Simulation summary

| Compound | Space group | Case | Theory | DOS near E_F (about ±0.4 eV) [states/eV per atom] | Spin polarisation in the vicinity of the Fermi level [%] | Total magnetic moment per cell [μ_B] | Highest spin moment of any atom [μ_B] |
|---|---|---|---|---|---|---|---|
| TaCoNiAl | No. 216 | Zr(Ta), sublattice concentration 1/8 | rMS-RPBEl | 0.625 | -42.86 | 11.72 | 1.188 |